First-principles data

Mg4TiSnO8 (P-1) | r²SCAN | density: 3.837 g/cm³ | mean distance to the nearest neighbour: 1.957 Å | lattice constant a: 5.695 Å | lattice constant b: 6.004 Å | lattice constant c: 6.005 Å | mean distance from the Sn site to its 6 nearest neighbours: 2.088 Å
LaNa2BiS4 (P2/m) | r²SCAN | density: 4.401 g/cm³ | mean distance to the nearest neighbour: 2.875 Å | lattice constant a: 7.080 Å | lattice constant b: 4.134 Å | lattice constant c: 7.148 Å | β of the conventional cell: 109.7 °
SbFeO3 (R3c) | GGA-PBEsol (remark: not the ground state) | density: 5.989 g/cm³ | mean distance to the nearest neighbour: 1.958 Å | lattice constant a: 5.569 Å | lattice constant c: 13.98 Å | mean distance from the Sb site to its 6 nearest neighbours: 2.340 Å
K3CuS2 (I4_1/amd) | r²SCAN | density: 2.370 g/cm³ | mean distance to the nearest neighbour: 2.677 Å | lattice constant a: 9.339 Å | lattice constant c: 15.74 Å | mean distance from the K site to its first shell of neighbours: 3.251 Å
Pd6AlBi (Amm2) | r²SCAN | density: 11.45 g/cm³ | mean distance to the nearest neighbour: 2.725 Å | lattice constant a: 7.892 Å | lattice constant b: 5.662 Å | lattice constant c: 17.02 Å | mean distance from the Bi site to its 12 nearest neighbours: 2.872 Å
La2Ir (R-3m) | GGA-PBEsol | density: 8.657 g/cm³ | mean distance to the nearest neighbour: 2.858 Å | lattice constant a: 4.311 Å | mean distance from the Ir site to its 6 nearest neighbours: 2.858 Å
GeTiO4 (C2) | GGA-PBEsol | density: 2.478 g/cm³ | lattice constant a: 5.760 Å | lattice constant b: 9.614 Å | lattice constant c: 8.933 Å | mean distance from the Ti site to its 4 nearest neighbours: 1.804 Å
CdHfF6 (R-3) | GGA-PBEsol | density: 4.571 g/cm³ | mean distance to the nearest neighbour: 2.016 Å | lattice constant a: 5.916 Å | lattice constant c: 14.56 Å | mean distance from the Cd site to its 6 nearest neighbours: 2.216 Å
TaCo (Pmma) | r²SCAN | density: 14.34 g/cm³ | mean distance to the nearest neighbour: 2.579 Å | lattice constant a: 4.331 Å | lattice constant b: 2.765 Å | lattice constant c: 4.639 Å | mean distance from the Ta site to its 12 nearest neighbours: 2.725 Å
PbZnTe2 (P4/mmm) | r²SCAN | density: 7.877 g/cm³ | mean distance to the nearest neighbour: 3.084 Å | lattice constant a: 4.062 Å | mean distance from the Zn site to its 10 nearest neighbours: 3.215 Å
CrFe2S4 (Cm) | r²SCAN (remark: doubtful: the cells may be in different spin or electronic states, so their differences needn't come from the stated change) | density: 4.180 g/cm³ | mean distance to the nearest neighbour: 2.382 Å | lattice constant a: 12.44 Å | lattice constant b: 3.495 Å | lattice constant c: 6.038 Å | β of the conventional cell: 117.9 °
KBiSTe (P2_1/m) | HSE | density: 5.292 g/cm³ | mean distance to the nearest neighbour: 2.957 Å
CaReSb2 (P4/nmm) | r²SCAN | density: 8.032 g/cm³ | mean distance to the nearest neighbour: 2.899 Å | lattice constant a: 4.228 Å | lattice constant c: 10.87 Å | mean distance from the Re site to its 4 nearest neighbours: 2.691 Å
LaYMnRh2 (Pmmn) | r²SCAN | density: 7.608 g/cm³ | mean distance to the nearest neighbour: 2.761 Å | lattice constant a: 4.175 Å | lattice constant b: 5.952 Å | lattice constant c: 8.583 Å
Ni8Al (I4/mmm) | GGA-PBEsol | density: 8.650 g/cm³ | mean distance to the nearest neighbour: 2.444 Å | lattice constant a: 7.388 Å | lattice constant c: 3.493 Å | mean distance from the Ni site to its 14 nearest neighbours: 2.607 Å
Zr3Ir2Cu (Cmmm) | r²SCAN | density: 11.32 g/cm³ | mean distance to the nearest neighbour: 2.831 Å | lattice constant a: 4.571 Å | lattice constant b: 13.79 Å | lattice constant c: 3.360 Å | mean distance from the Ir site to its 8 nearest neighbours: 2.847 Å